Simulation summary

| formula | symmetry | system | method | calculated electronic band gap [eV] | experimental value |
|---|---|---|---|---|---|
| palladium copper germanide Pd₆Cu₅Ge | - | (010) slab, around 13 Å in thickness, indices relative to the ordered structure's axes, outermost Cu exchanged for Ni | DFT-HSE06 | 0.0 | - |
| (10-11) rhombohedral Ta-Nb-Co compound Ta₆NbCo₆ surface | R-3m, no. 166 | 12.6 Å slab | DFT-r2SCAN | 0.0 | - |
| monoclinic MoWS₃Te | Pm, no. 6 | - | evGW0@r²SCAN | 1.0 | - |
| (110) tetragonal ruthenium palladium silicide Ru₄PdSi₅ surface | P4/mmm, no. 123 | 6.2 Å slab | DFT-r2SCAN | 0.0 | - |
| orthorhombic titanium vanadium carbide TiV₂C | Cmcm, no. 63 | - | DFT-PBEsol | 0.0 | - |
| (001) orthorhombic Mg-In-Ga compound Mg₅In₆Ga surface | Immm, no. 71 | 13.5 Å slab | DFT-PBEsol | 0.0 | - |
| (110) tetragonal Ru-Co-Al compound RuCo₄Al₅ surface | P4/mmm, no. 123 | 8.1 Å slab | DFT-HSE06 | 0.0 | - |
| (100) orthorhombic Zr-Zn compound Zr₂Zn₃ surface | Fdd2, no. 43 | 6.9 Å slab | DFT-r2SCAN | 0.0 | - |
| rhombohedral Ag₆AsPS₆ | R3, no. 146 | - | DFT-HSE06 | 2.0 | - |
| Fe2Co3Pd3 | P3m1 | - | DFT-HSE06 | 0.0 | - |
| tetragonal Cd₂Cs₂Br₅Cl | I4/mmm, no. 139 | - | DFT-r2SCAN | 1.5 | - |
| tetragonal Rh-Ga compound RhGa₄ | P-42₁c, no. 114 | - | HSE12 | 0.0 | - |
| (11-20) rhombohedral Ag-Al compound Ag₆Al surface | R-3, no. 148 | 3.8 Å slab | DFT-r2SCAN | 0.0 | - |
| YbNi2Si2 | I4/mmm | (100) surface, 5.8 Å film | DFT-HSE06 | 0.0 | - |
| (11-20) rhombohedral Sr-Mg-Pt compound SrMg₂Pt surface | R3m, no. 160 | 6.9 Å slab | DFT-HSE06 | 0.0 | - |
| Mn2IrAl | F-43m | (110) surface, 6.2 Å film | DFT-HSE06 | 0.0 | - |
| (001) triclinic Fe-Co-Ni compound FeCo₄Ni₇ surface | P-1, no. 2 | 12.0 Å slab | HSE03 | 0.0 | - |
| (10-10) hexagonal Fe-Al compound Fe₃Al surface | P6₃/mmc, no. 194 | 8.8 Å slab | MGGAC | 0.0 | bulk Fe3Al (Fm-3m): band gap 0 eV (metallic, no gap) |
| V2Au | C2/m | (001) surface, 17.7 Å film | DFT-PBEsol | 0.0 | - |
| cubic gallium bismuth antimonide Ga₄Bi₃Sb | P-43m, no. 215 | - | DFT-PBEsol | 0.0 | - |
| InScO3 | R3m | (11-20) surface, 6.8 Å film | DFT-HSE06 | 3.9 | - |
| HfTi4C5 | I4/mmm | (110) surface, 8.7 Å film | DFT-HSE06 | 0.0 | - |
| Ba2Sr2P2O | I4/mmm | (100) surface, 9.6 Å film | r²SCAN+D4 | 0.9 | - |
| orthorhombic Fe-Co-Ni compound FeCo₂Ni₅ | Cmmm, no. 65 | - | PBEsol+DMFT | 0.0 | - |